First-principles data

| Crystal | System | Method | Remark | Result |
|---|---|---|---|---|
| amorphous oxide of In and Ga in the atomic ratio 1:2 | O atom (bonded to 2 In and 1 Ga at 1.84 to 2.18 Å), defect-free, melt-quenched sample 8 | HSE06 on r2SCAN geometries | such values missed their lab check; a learned potential made the glass | ¹⁷O C_Q 6.07 MHz |
| amorphous oxide of In and Ga in the atomic ratio 1:5 | O atom (bonded to 1 In and 2 Ga; 3.74 Å from the defect) at interstitial H (charge +1; as a hydroxyl; nearest metals Ga at 2.4 Å, Ga at 2.5 Å, Ga at 2.6 Å, In at 2.8 Å and Ga at 2.8 Å) | LAK on r2SCAN geometries | such values missed their lab check; a learned potential made the glass | ¹⁷O C_Q 4.72 MHz |
| amorphous Ga-Zn oxide (Ga:Zn = 2:1) | O atom (bonded to 3 Ga at 1.84 to 1.98 Å), defect-free, quenched sample 3 | HSE06 on r2SCAN geometries | such values missed their lab check; a learned potential made the glass; the sign means little, as η is near 1 | ¹⁷O C_Q -4.29 MHz |
| amorphous oxide with a metal composition of In:Ga:Zn = 5:1:6 | O atom (bonded to 3 In; 2.98 Å from the defect) at an O vacancy with one H 2.0 Å away (charge -1; as H on metal; the missing O was bonded to 1 In, 1 Ga and 1 Zn; the metals nearest to the vacant site are Zn at 1.6 Å, Ga at 1.7 Å, In at 2.3 Å, Zn at 3.4 Å and In at 3.4 Å) | LAK on r2SCAN geometries | such values missed their lab check; a learned potential made the glass; it may ionize in a larger cell; metals trap two of the electrons, and in HSE06 such forms are almost never as stable as charge +1; the sign means little, as η is near 1 | ¹⁷O C_Q 3.04 MHz |
| amorphous In-Ga-Zn oxide (In:Ga:Zn = 1:3:2) | O atom (bonded to 2 Ga and 1 Zn; 3.43 Å from the defect) at an O vacancy holding one H (charge +1; as H on metal; the missing O was bonded to 2 In and 1 Ga; nearest metals In at 1.9 Å, In at 2.1 Å, Ga at 2.8 Å, Zn at 3.3 Å and Ga at 3.4 Å) | HSE06 on r2SCAN geometries | such values missed their lab check; a learned potential made the glass | ¹⁷O C_Q 5.71 MHz |
| amorphous In-Zn oxide (In:Zn = 1:5) | O atom (bonded to 1 In and 3 Zn; 2.97 Å from the defect) at an O vacancy (charge 0; the missing O was bonded to 4 Zn; nearest metals Zn at 1.6 Å, Zn at 1.7 Å, Zn at 1.8 Å, Zn at 2.0 Å and Zn at 3.4 Å) | LAK on r2SCAN geometries | such values missed their lab check; a learned potential made the glass | ¹⁷O C_Q 2.78 MHz |
| amorphous oxide of In and Ga in the atomic ratio 2:1 | O atom (bonded to 2 In and 1 Ga; 3.78 Å from the defect) at an O vacancy holding one H (charge -1; as H on metal; the missing O was bonded to 4 In; nearest metals In at 2.1 Å, In at 2.2 Å, In at 2.3 Å, In at 2.4 Å and Ga at 2.7 Å) | HSE06 on r2SCAN geometries | such values missed their lab check; a learned potential made the glass; it may ionize in a larger cell; metals trap two of the electrons, and in HSE06 such forms are almost never as stable as charge +1 | ¹⁷O C_Q 6.11 MHz |
| amorphous Ga-Zn oxide (Ga:Zn = 1:5) | O atom (bonded to 1 Ga and 3 Zn at 1.87 to 2.09 Å) (the lower in coupling of 2 such), defect-free, quenched sample 4 | HSE06 on r2SCAN geometries | such values missed their lab check; a learned potential made the glass | ¹⁷O C_Q 2.29 MHz |
| amorphous In-Ga-Zn oxide (In:Ga:Zn = 3:2:1) | O atom (bonded to 2 In and 1 Ga; 3.37 Å from the defect) at an O vacancy holding two H (charge 0; as two H on metals; the missing O was bonded to 1 In, 1 Ga and 1 Zn; nearest metals Ga at 1.8 Å, Zn at 1.9 Å, In at 2.2 Å, Ga at 3.2 Å and Ga at 3.5 Å) | r2SCAN meta-GGA | such values missed their lab check; a learned potential made the glass | ¹⁷O C_Q 4.65 MHz; EFG asymmetry parameter η 0.32 |
| amorphous oxide of Ga and Zn in the atomic ratio 5:1 | O atom (neighbours Ga at 1.84 Å (which has 4 O), Ga at 1.84 Å (4 O), Zn at 2.06 Å (4 O); 2.35 Å from the defect) at an O vacancy (charge +2; the missing O was bonded to 3 Ga and 1 Zn; nearest metals Zn at 2.3 Å, Ga at 2.4 Å, Ga at 2.5 Å, Ga at 2.6 Å and Ga at 3.2 Å) | LAK on r2SCAN geometries | such values missed their lab check; a learned potential made the glass; includes a lasting rearrangement of the glass | ¹⁷O C_Q 4.90 MHz; EFG asymmetry parameter η 0.24 |
| amorphous In-Ga-Zn oxide (In:Ga:Zn = 2:1:3) | O atom (bonded to 2 In and 2 Zn at 2.00 to 2.26 Å), defect-free, quenched sample 4 | r2SCAN meta-GGA | such values missed their lab check; a learned potential made the glass | ¹⁷O C_Q 2.33 MHz; EFG asymmetry parameter η 0.48 |
| amorphous oxide with a metal composition of In:Ga:Zn = 1:4:1 | O atom (bonded to 1 Ga and 2 Zn; 2.75 Å from the defect) at an O vacancy with one H 3.1 Å away (charge -1; as H on metal; the missing O was bonded to 3 Ga; the metals nearest to the vacant site are Ga at 1.6 Å, Ga at 2.3 Å, Ga at 2.6 Å, Ga at 3.0 Å and Zn at 3.2 Å) | HSE06 on r2SCAN geometries | such values missed their lab check; a learned potential made the glass; it may ionize in a larger cell; metals trap two of the electrons, and in HSE06 such forms are almost never as stable as charge +1; includes a lasting rearrangement of the glass | ¹⁷O C_Q 4.17 MHz |
| amorphous oxide of In and Ga in the atomic ratio 1:1 | O atom (bonded to 4 In; 3.28 Å from the defect) at an O vacancy (charge 0; the missing O was bonded to 3 In and 1 Ga; nearest metals Ga at 1.6 Å, In at 2.1 Å, In at 2.3 Å, In at 2.6 Å and In at 3.2 Å) | r2SCAN meta-GGA | such values missed their lab check; a learned potential made the glass; the sign means little, as η is near 1 | ¹⁷O C_Q 2.89 MHz; EFG asymmetry parameter η 0.99 |
| amorphous oxide of In and Zn in the atomic ratio 1:2 | O atom (bonded to 4 Zn at 1.92 to 1.98 Å), defect-free, melt-quenched sample 3 | HSE06 on r2SCAN geometries | such values missed their lab check; a learned potential made the glass | ¹⁷O C_Q -3.50 MHz |
| amorphous oxide of In and Zn in the atomic ratio 5:1 | O atom (bonded to 4 In at 2.07 to 2.36 Å) (the lower in coupling of 2 such), defect-free, melt-quenched sample 3 | HSE06 on r2SCAN geometries | such values missed their lab check; a learned potential made the glass | ¹⁷O C_Q 2.22 MHz |
| amorphous In-Ga oxide (In:Ga = 3:1) | O atom (bonded to 4 In; 3.48 Å from the defect) at an O vacancy holding one H (charge -1; as H on metal; the missing O was bonded to 4 In; nearest metals In at 2.0 Å, In at 2.3 Å, In at 2.3 Å, In at 2.3 Å and In at 3.6 Å) | LAK on r2SCAN geometries | such values missed their lab check; a learned potential made the glass; it may ionize in a larger cell; metals trap two of the electrons, and in HSE06 such forms are almost never as stable as charge +1 | ¹⁷O C_Q -2.35 MHz |
| low-density non-crystalline InGaZnO$_{4}$ (mass density 5.53 g/cm³) | O atom (bonded to 2 In and 2 Zn; 3.53 Å from the defect) at an O vacancy with one H 2.7 Å away (charge -1; as H on metal; the missing O was bonded to 1 Ga and 2 Zn; the metals nearest to the vacant site are Ga at 1.4 Å, Zn at 1.8 Å, Ga at 2.9 Å, Zn at 3.4 Å and Ga at 3.7 Å) | HSE06 on r2SCAN geometries | such values missed their lab check; a learned potential made the glass; metals trap two of the electrons, and in HSE06 such forms are almost never as stable as charge +1 | ¹⁷O C_Q -3.62 MHz |
| amorphous oxide with a metal composition of In:Ga:Zn = 2:1:1 | O atom (bonded to 4 In at 2.12 to 2.24 Å), defect-free, melt-quenched sample 8 | HSE06 on r2SCAN geometries | such values missed their lab check; a learned potential made the glass | ¹⁷O C_Q -2.44 MHz |
| amorphous oxide with a metal composition of In:Ga:Zn = 2:3:1 | O atom (bonded to 2 Ga and 1 Zn; to 3 Ga without the defect; 2.80 Å from the defect) at an O vacancy (charge 0; the missing O was bonded to 1 In, 1 Ga and 1 Zn; nearest metals In at 1.8 Å, Ga at 2.0 Å, Zn at 2.2 Å, In at 3.3 Å and In at 3.5 Å) | LAK on r2SCAN geometries | such values missed their lab check; a learned potential made the glass; includes a lasting rearrangement of the glass | ¹⁷O C_Q 6.19 MHz |
| amorphous In-Ga-Zn oxide (In:Ga:Zn = 3:1:1) | O atom (bonded to 1 In, 1 Ga and 1 Zn; to 2 In, 1 Ga and 1 Zn without the defect; 2.64 Å from the defect) at an O vacancy holding two H (charge 0; as two H on metals; the missing O was bonded to 2 In and 1 Ga; nearest metals In at 1.8 Å, Ga at 2.0 Å, In at 2.9 Å, Zn at 3.1 Å and In at 3.3 Å) | LAK on r2SCAN geometries | such values missed their lab check; a learned potential made the glass; includes a lasting rearrangement of the glass | ¹⁷O C_Q 5.04 MHz |
| amorphous oxide of In and Zn in the atomic ratio 1:1 | O atom (bonded to 2 In and 2 Zn; 3.41 Å from the defect) at interstitial H (charge -1; as a hydroxyl; nearest metals In at 2.5 Å, In at 2.5 Å, In at 2.7 Å, Zn at 2.8 Å and In at 2.9 Å) | LAK on r2SCAN geometries | such values missed their lab check; a learned potential made the glass; it may ionize in a larger cell; metals trap two of the electrons, and in HSE06 such forms are almost never as stable as charge +1 | ¹⁷O C_Q 4.25 MHz |
| amorphous Ga-Zn oxide (Ga:Zn = 1:1) | O atom (bonded to 2 Ga and 1 Zn; 2.93 Å from the defect) at an O vacancy (charge 0; the missing O was bonded to 2 Ga and 1 Zn; nearest metals Zn at 1.5 Å, Ga at 1.6 Å, Ga at 2.5 Å, Zn at 3.0 Å and Ga at 3.3 Å) | HSE06 on r2SCAN geometries | such values missed their lab check; a learned potential made the glass | ¹⁷O C_Q 6.27 MHz |
| amorphous oxide with a metal composition of In:Ga:Zn = 1:1:4 | O atom (neighbours Zn at 1.92 Å (which has 4 O), Zn at 1.97 Å (4 O), Zn at 2.03 Å (3 O), Zn at 2.04 Å (4 O); 3.44 Å from the defect) at an O vacancy (charge 0; the missing O was bonded to 4 Zn; nearest metals Zn at 1.6 Å, Zn at 1.9 Å, Zn at 1.9 Å, Zn at 3.0 Å and In at 3.6 Å) | LAK on r2SCAN geometries | such values missed their lab check; a learned potential made the glass; the sign means little, as η is near 1 | ¹⁷O C_Q -0.96 MHz; EFG asymmetry parameter η 0.84 |
| In$_{2}$O$_{3}$ (amorphous) | O atom (bonded to 4 In at 2.12 to 2.37 Å), defect-free, melt-quenched sample 7 | r2SCAN meta-GGA | such values missed their lab check; a learned potential made the glass | ¹⁷O C_Q -1.87 MHz; EFG asymmetry parameter η 0.27 |